TiN(111), with a full layer of NH in the places of the next N versus amorphous HfO2 with 6.7 OH per nm², initial uptake of tetrakis(tert-butoxo)hafnium with no inhibitor, precursor partial pressure 10 Pa by transition-state theory on optB88-vdW//r2SCAN+rVV10 (no better than guessing on published processes) (remark: r2SCAN+rVV10 missed its lab check on sticking probabilities; first steps on ideal surfaces, not a film's selectivity; one patch of a glass that a learned potential made; this approach missed its lab check on selectivity; uptake on NH-covered TiN may be too high) => log10 of the adsorption rate ratio NH-covered TiN/HfO2 at 150 °C -5.4, log10 of the adsorption rate ratio NH-covered TiN/HfO2 at 250 °C -6.3, log10 of the adsorption rate ratio NH-covered TiN/HfO2 at 350 °C -6.8